First-principles data

| Formula | Symmetry | Method | Remark | Result |
|---|---|---|---|---|
| ScPt(110)/HgF2(110) | - | r²SCAN+rVV10 with HSE06 band edges | this method failed a lab check: a barrier's change between two metals on one substrate | n-type SBH -0.195 eV; p-type SBH 2.68 eV |
| ZnSTe (Te fraction 0.3125)/Zn0.9375Mg0.0625S0.3125Se0.6875 heterostructure, pseudomorphic on GaAs(001) | - | HSE06+SOC | - | barrier height for electrons going from the first layer to the second layer -0.0492 eV; barrier height for holes going from the first layer to the second layer 0.537 eV; theoretical bandgap of the first layer 2.03 eV; theoretical bandgap of the second layer 2.52 eV |
| Pm-3m KTaO3(110) on P63/m Si3N4(10-10) | - | r²SCAN+rVV10 with HSE06 band edges | - | barrier height for holes going from the film to the substrate -1.82 eV; barrier height for electrons going from the substrate to the film -4.18 eV |
| rhombohedral Sc2NbWC3H | R3m | r2SCAN meta-GGA | - | energy released on reaction with solid magnesium 0.00 eV per Mg atom; first-stage gravimetric Mg uptake capacity 0.0 % |
| tetragonal GeO2(110) grown on AlNbO4(001) | - | r²SCAN+rVV10 with HSE06 band edges | - | barrier height for holes going from the film to the substrate -0.0612 eV; barrier height for electrons going from the substrate to the film -1.43 eV |
| Ir on amorphous HfO2 | - | r2SCAN meta-GGA | a learned potential made the glass; this method failed a lab check: effective work function on HfO₂ | Φm,eff 4.73 eV |
| CoAl2O4(111) grown on Si2N2O(100) | - | r²SCAN+rVV10 with HSE06 band edges | - | barrier height for holes going from the film to the substrate 2.35 eV; barrier height for electrons going from the substrate to the film 0.783 eV |
| V(110) deposited on MgAl2O4(001) | - | r²SCAN+rVV10 | - | film–substrate separation 1.88 Å |
| NbSe2 contact to single-layer ZrSe3 | - | r²SCAN+rVV10 | - | work of separation without relaxation 0.289 J m⁻²; vertical separation dz at the interface 3.44 Å; contact work function 5.75 eV; sheet-induced vacuum level shift -0.226 eV |
| ScB12(100) on 4H SiC(11-20) | - | r²SCAN+rVV10 | this method failed a lab check: work of separation | W_sep 3.65 J m⁻² |
| a-SiO2/a-HfO2 heterostructure with a ternary oxide interlayer of 50 cation% Ga and 50 cation% Nb | - | r2SCAN meta-GGA | a learned potential made the glass | Vt shift -0.053 V; additional thickness 2.76 Å; energy per cation relative to the crystalline oxide 0.173 eV |
| monoclinic Cd2GeON2 | Cc | r2SCAN meta-GGA | - | G 46 GPa; E 124 GPa |
| K0.5Ag0.5NbO3/NaSbO3 heterostructure, pseudomorphic on SrTiO3(001) | - | a dielectric-dependent hybrid+SOC | - | barrier height for holes going from the first layer to the second layer 1.27 eV; theoretical bandgap of the first layer 2.59 eV; theoretical bandgap of the second layer 3.31 eV |
| W5Si3(110) on TeO2(110) | - | r²SCAN+rVV10 | - | shortest interatomic distance across the interface 1.66 Å; interface dipole Δ -0.282 eV |
| NiWO4(120) on Nb2O5(100) | - | r²SCAN+rVV10 | - | W_sep 1.10 J m⁻²; shortest interatomic distance across the interface 1.99 Å; interface dipole Δ 0.583 eV |
| RhSi(111) on TiO2(110) [P4_2/mnm] | - | r²SCAN+rVV10 | - | shortest interatomic distance across the interface 1.71 Å; interface dipole Δ -0.130 eV |
| Cu(001) on MgO(110) (rock salt structure) | - | r²SCAN+rVV10 | - | film–substrate separation 2.16 Å |
| LiCl(100) grown on AgAlS2(103) | - | r²SCAN+rVV10 with HSE06 band edges | - | barrier height for holes going from the film to the substrate -1.88 eV; barrier height for electrons going from the substrate to the film 2.82 eV |
| Al(110)/K2PtCl6(110) | - | r²SCAN+rVV10 with HSE06 band edges | this method failed a lab check: a barrier's change between two metals on one substrate | n-type SBH 0.291 eV; p-type SBH 2.63 eV |
| orthorhombic Al4PtIrNi8Ti2 | Pmmm | r2SCAN meta-GGA | - | r2SCAN work of adhesion to Cu(001) 2.91 J m⁻²; interfacial energy with Cu(001) (r2SCAN) 0.69 J m⁻²; wetting ratio with the copper (001) surface calculated using the r²SCAN meta-GGA 0.83 |
| CoAl(110) on GaF3(10-14) | - | r²SCAN+rVV10 | this method failed a lab check: work of separation | W_sep 1.59 J m⁻² |
| rhombohedral Nb-W compound NbW9(11-26) surface | R-3m | r2SCAN meta-GGA | - | vacuum work function 4.1 eV |
| Pnma CaSnO3(001) on I-42d CuGaSe2(110), fit 2 | - | r²SCAN+rVV10 with HSE06 band edges | - | barrier height for holes going from the film to the substrate -2.94 eV; barrier height for electrons going from the substrate to the film -0.100 eV |
| β-Al0.25Ga1.75O3/β-Al1.5In0.5O3 on β-Ga2O3(001) | - | a dielectric-dependent hybrid+SOC | this method failed a lab check: barrier for holes | barrier height for holes going from the first layer to the second layer 0.291 eV |